formula	symmetry	case	functional	result
trigonal Zr3Co8Au	P3m1, trigonal	-	r²SCAN	field gradient Vzz (Au) -0.51 ×10²¹ V/m²; field gradient's asymmetry (Au) 0.00; quadrupole coupling size (Au) 6.81 MHz; highest NQR line (Au) 3.40 MHz
cubic YPd4Au3O12	Im-3, cubic	197Au Mössbauer spectroscopy	r²SCAN	quadrupole splitting (Au) -1.67 mm/s; field gradient Vzz (Au) -15.2 ×10²¹ V/m²; field gradient's asymmetry (Au) 0.48
hexagonal YAuSi	P63/mmc, hexagonal	-	r²SCAN	field gradient Vzz (Si) -0.71 ×10²¹ V/m²
bismuth tellurochloride/platinum dioxide heterobilayer	-	-	r²SCAN+rVV10	interface dipole -0.067 eV
tetragonal BeZnGe2As4	I-4, tetragonal	O_As	HSE	transition level above valence band (0/-1) 0.43 eV; transition level below conduction band (0/-1) 0.87 eV
trigonal Cd2Ru(CN)6	P-31m, trigonal	300 K	r²SCAN	lattice thermal conductivity (a) 2.5 W/(m K); lattice thermal conductivity (b) 2.5 W/(m K); lattice thermal conductivity (c) 2.9 W/(m K)
rhombohedral PtAg6	R-3m, rhombohedral	-	r²SCAN	field gradient Vzz (Pt) -1.95 ×10²¹ V/m²; field gradient's asymmetry (Pt) 0.00
β-Mg2V2O7	-	Mg_V, 2i, frac. coords. 0.36 0.29 0.86, growth conditions minimizing the defect's E_form	r²SCAN with HSE06 band edges	formation energy with Fermi level at valence band top (charge +1) 3.69 eV; formation energy with Fermi level at valence band top (charge 0) 5.25 eV; formation energy with Fermi level at valence band top (charge -1) 7.52 eV; formation energy with Fermi level at valence band top (charge -2) 9.97 eV; formation energy with Fermi level at valence band top (charge -3) 13.27 eV
LaMgAg	P-62m	-	r²SCAN	colour CIELAB (a*) 0.00
orthorhombic ZrAuAl2	Cmcm, orthorhombic	-	r²SCAN	field gradient's asymmetry (Zr) 0.19; field gradient Vzz (Au) 20.9 ×10²¹ V/m²; field gradient's asymmetry (Au) 0.76
BaPdPt2Ga4	R-3m	-	r²SCAN	quadrupole coupling size (Pd) 3.08 MHz; highest NQR line (Pd) 0.925 MHz; field gradient Vzz (Pt) 3.90 ×10²¹ V/m²; field gradient's asymmetry (Pt) 0.00
CaMnO2Cl	C2/m	-	r²SCAN+SOC	orbital moments (spins along [304], Mn) -0.019 μB; orbital moments (spins along b, Mn) -0.006 μB